Compound	Symmetry	System	Method	Remark	Result	experiment
beta-Al2TiO5	Cmcm	(100) biaxial strain, ε = -0.75%	HSE06+BSE	-	binding energy of the lowest direct exciton 1.115 eV; energy of the lowest bright exciton 3.919 eV; refractive index at 589 nm with excitons 2.049	unstrained Al2TiO5 (Cmcm): refractive index 2.025 (at 589 nm, least principal value)
H5NCl2	Imm2	at 4 GPa	HSE06+BSE	-	binding energy of the lowest direct exciton 1.168 eV; energy of the lowest bright exciton 6.265 eV; refractive index at 589 nm with excitons 1.759	-
Rb2ZnCl4	I4/mmm	-	G0W0+BSE	-	binding energy of the lowest direct exciton 1.120 eV; energy of the lowest bright exciton 5.589 eV; refractive index at 589 nm with excitons 1.696	-
RbCa2Cl5	Immm	+3.6% shear strain between [010] and [100]	HSE06+BSE	-	binding energy of the lowest direct exciton 0.774 eV; energy of the lowest bright exciton 5.369 eV; refractive index at 589 nm with excitons 1.808	-
NiC2N2SeS	Cm	-	G0W0+BSE	-	binding energy of the lowest direct exciton 1.955 eV; energy of the lowest bright exciton 4.032 eV; refractive index at 589 nm with excitons 2.153	-
beta-Y2Si2O7	C2/m	-	HSE06+BSE	-	binding energy of the lowest direct exciton 0.802 eV; refractive index at 589 nm with excitons 1.764	Y2Si2O7 (phase not stated): refractive index 1.731 (at 589 nm, least principal value)
LaFClI	R3m	(0001) biaxial strain, ε = -0.75%	HSE06+BSE	doubtful	binding energy of the lowest direct exciton 0.875 eV; energy of the lowest bright exciton 3.269 eV; refractive index at 589 nm with excitons 2.106	-
Föppl-structure LiO	-	(11-20) biaxial strain, ε = +1%	HSE06+BSE	-	binding energy of the lowest direct exciton 2.559 eV	-